crystal; space group; system; method; remark; ⁷³Ge Fermi contact hyperfine interaction [MHz]; b(⁷³Ge) (hyperfine tensor with A∥ = a + 2b) [MHz]
rutile GeO2; P42/mnm; Cd on Ge's site, charge 0, spin 1, about D2h symmetry, nucleus: Ge with 6 O at 1.84 to 1.91 Å, 3.48 Å from the atom with the most spin, mean of 4 alike; r²SCAN on HSE06 geometries; the isotropic part lacks core polarization; 2.41; -0.14
zinc-blende Si0.5Ge0.5; F-43m; Zn dopant on a Si site, an ordered alloy, charge -1, spin 1/2, about Cs symmetry, nucleus: Ge with 4 Si at 2.40 to 2.41 Å, 3.89 Å from the atom with the most spin, mean of 2 alike; r²SCAN on HSE06 geometries; "probably depends on the cell's size; the isotropic part lacks core polarization"; -4.90; -1.91
Ge; -; Bi-vacancy pair (Bi(Ge)–V(Ge)), at the measured lattice, charge -2, spin 1/2, about Cs symmetry, nucleus: Ge with 4 Ge at 2.45 to 2.46 Å, 4.26 Å from the atom with the most spin, mean of 2 alike; PBEsol on HSE06 geometries; "probably depends on the cell's size; sensitive to the k-mesh; the isotropic part lacks core polarization"; -3.58; -0.96